{"formula": "protonolysis channel of the gas-phase TaBr5 + HN(CH3)2 reaction leading to Ta(N(CH3)2)Br4 + HBr", "xc": "ωB97X-D3(BJ)", "entropy of reaction at 298 K and 1 bar [J/(mol K)]": -6.5, "zero-point energy correction to the reaction enthalpy [kJ/mol]": -12.8}
{"formula": "substitutional Co on the Al site at the Σ7(321)[-111] symmetric tilt grain boundary in CsCl-type RuAl", "case": "3.0 at/nm² of solute", "xc": "PBEsol + Landauer transport", "remark": "the same calculation in r2SCAN missed its lab check on pure metals' clean boundaries; what a magnetic solute adds depends strongly on the functional; may not be converged", "increase in resistance-area product over the clean boundary [fΩ m²]": 0, "specific resistance (resistance × area) [fΩ m²]": 1.06, "mean electron reflectance [%]": 59.3, "Landauer conductance divided by cross-sectional area [×10¹⁵ S/m²]": 0.5571}